First-principles data

- AlGaCu4TiSc [P4/mmm]: r²SCAN unsigned quadrupole coupling constant (QCC) of Al 0.409 MHz, highest ν_NQR(Al) 0.123 MHz
- Th3Ce3O11 [Pm]: r2SCAN+U Th 5f PDOS per atom integrated over occupied states 0.6, centroid of the occupied Th 5f PDOS (EF = 0) -3.60 eV, O 2p PDOS per atom integrated over occupied states 4.7, centroid of the occupied O 2p PDOS (EF = 0) -3.93 eV
- Ta2Sm4Na2K2O13 [C2/c]: r²SCAN (remark: 4f levels left out) energy above the hull (EAH) 0.0 meV per atom, theoretical density 6.24 g/cm³, formation energy with SOC -3.146 eV atom⁻¹
- NaLiBaGeS4 [I-4]: HSE calculated smallest direct gap 3.54 eV, calculated band gap in the presence of spin-orbit coupling 3.54 eV
- GaNi9Ti2 [P4/mmm]: r²SCAN unscreened Drude plasma energy 2.36 eV, minimum unscreened ħω_p over polarizations 2.16 eV, lowest plasmon frequency 13.34 eV, negative of the ratio of the real to the imaginary part of the permittivity at 633 nm 0.23, opaque-surface solar absorptance α_sol 35 %, daylight transmission at 10 nm thickness 12 %
- Sn2RuMg [Cmcm]: r²SCAN plasma frequency ωp 2.83 eV, rms band velocity at the Fermi level 5.06 ×10⁵ m/s, electrical resistivity times electron MFP 33.2 ×10⁻¹⁶ Ω m², smallest intraband plasma frequency 2.46 eV, ħω_p (max) 3.16 eV, ρλ product along the best axis 27.0 ×10⁻¹⁶ Ω m²
- ZnIr5Ta4 [P4/mmm]: r²SCAN volume-normalised absorption cross-section of a small spherical particle in water over 400–700 nm 9.7 μm²/μm³, volume-normalised absorption cross-section of a small spherical particle in water over 700–1350 nm 7.7 μm²/μm³
- C8H9N5O2S [P-1]: r2SCAN+rVV10 shifted to the HSE06 gap refractive index at 589 nm for light polarized at 31° to b 1.64, index of refraction at 589 nm for light polarized 36° from the c-axis 1.80, RI at 589 nm (vibration direction 26° from a) 2.01
- C13H10ClNO [P-1]: r2SCAN+rVV10 Vzz at the O nucleus -15.3 ×10²¹ V/m², O quadrupolar asymmetry parameter ηQ 0.26, unsigned quadrupole coupling constant (QCC) of O 9.45 MHz, highest ν_NQR(O) 2.80 MHz, Vzz at the N nucleus -7.30 ×10²¹ V/m², N quadrupolar asymmetry parameter ηQ 0.24
- Ir4CoFe [Cmc21]: r²SCAN Bader volume averaged over Fe sites 9.7 Å3, Bader volume averaged over Co sites 10.2 Å3, Bader volume averaged over Ir sites 15.2 Å3
- Han blue (BaCuSi4O10): r2SCAN+U nearest-neighbour bond length d(Si–O) 1.59 Å, nearest-neighbour bond length d(Cu–O) 1.93 Å, nearest-neighbour bond length d(Ba–O) 2.73 Å
- C14H24Cl2N4O10 [P-1]: r2SCAN+rVV10 hole effective mass mh* at 18° to the [101] axis 34 m_e, hole effective mass at 13° from the b axis 38 m_e
- WTaN [P4/nmm]: r²SCAN nearest-neighbour bond length d(W–N) 2.19 Å, nearest-neighbour bond length d(Ta–N) 2.21 Å
- ScN2H6Cl3 [P-1]: r2SCAN+rVV10 E_form -1.18 eV atom⁻¹
- ZrRhPd [Cm]: r²SCAN E_form -0.81 eV atom⁻¹
- PdCs2Cl2F2 [Cmmm]: r2SCAN+rVV10 E_form -2.05 eV atom⁻¹